{"compound": "single iridium adatom on the clean (100) surface of germanium with a p(2×2) buckled-dimer reconstruction", "system": "including any reaction with the surface", "method": "HSE06+D3(BJ)//r2SCAN+rVV10", "remark": "the same calculation in r2SCAN+rVV10 missed its lab check; may include a change of the surface itself; an atom lies within the surface; it reacts with the surface, and a lower structure may well be missing", "binding energy against the free atom (positive if bound) [eV]": 6.33}
{"compound": "near-interface Si DB (three Si back bonds) with extra O in Al2O3/Si(001)", "system": "0.9 Å into the Si from interface 1, the upper (001) face of Si against Al2O3", "method": "HISS", "remark": "one site in one model; the site was built around H, so may be tight; a lower structure may be missing; the passivant also bonds to other atoms; not checked against measurements", "binding energy (positive if bound) relative to a free O atom (charge -1 before and after) [eV]": 6.54, "binding energy (positive if bound) relative to a free O atom (Fermi level at the VBM of Si) [eV]": 5.50, "binding energy (positive if bound) relative to a free O atom (Fermi level at mid-gap of Si) [eV]": 6.38, "binding energy (positive if bound) relative to a free O atom (Fermi level at the CBM of Si) [eV]": 6.54}
{"compound": "intermediate of the gas-phase ligand exchange Pt(CH3)2(cod) + AlH(CH3)2 → PtH(CH3)(cod) + Al(CH3)3", "system": "singlet, with both the old and the new bonds; cod: 1,5-cyclooctadiene", "method": "PBE0-D3(BJ)//ωB97X-D3(BJ)", "remark": "not checked against measurements", "enthalpy at 298 K relative to the separated reactants [kJ/mol]": -83.0}
{"compound": "zinc-blende GaAs", "space_group": "F-43m", "system": "Ag on Ga's site, charge -1, spin 1/2, about C1 symmetry, nucleus: Ag with 4 As at 2.51 to 2.55 Å, part of the defect, 2.55 Å from the atom with the most spin", "method": "r2SCAN on HSE06 geometries", "remark": "sensitive to the k-mesh", "net spin on the atom (in its Voronoi cell) [electrons]": 0.131}
{"compound": "cation-codoped polar orthorhombic ZrO2 containing Ge (6.25% of cation sites) and Ti (6.25% of cation sites)", "system": "stress-free, one quasi-random Zr28Ge2Ti2O64 cell", "method": "r2SCAN+rVV10", "remark": "the polar phase is strongly distorted", "effective coordination number of Ge": 5.0, "mean bond length of Ge [Å]": 1.877, "effective coordination number of Zr": 6.3, "mean bond length of Zr [Å]": 2.127, "effective coordination number of Ti": 5.2, "mean bond length of Ti [Å]": 1.951}
{"compound": "CdTe", "space_group": "F-43m", "system": "in tension along [221], other stresses relaxed", "method": "RPBE", "remark": "not checked against measurements", "engineering tensile strain at the peak stress [%]": 15}
{"compound": "adsorbate-free Ru(0001)", "system": "band of the umbrella of CH3 bonded to Si (one mode per cell) at the reacting site after the step SiHMe3 → SiMe3* + H*, 1.0 nm² cell", "method": "rev-vdW-DF2", "remark": "not checked against measurements; the product may have lower forms", "infrared intensity (per cell, field normal to the surface) [km/mol]": 1.0}
{"compound": "bond-breaking step SiH4* → SiH3* + H* on silicon-precovered molybdenum (321), 5.4 Si nm⁻²", "system": "1.11 nm² cell", "method": "rev-vdW-DF2", "remark": "this method missed its lab check on clean surfaces' barriers; an adsorbed state may be short-lived; it may split as it lands", "activation barrier from the adsorbed reactant [eV]": 0.00}